{"compound": "LaPaO4", "space_group": "R-3m", "method": "r2SCAN", "formation energy from the elements [eV atom⁻¹]": -3.99}
{"compound": "Rb7Ga(BF4)Br7", "space_group": "R3m", "method": "r2SCAN+rVV10", "formation energy from the elements [eV atom⁻¹]": -2.20}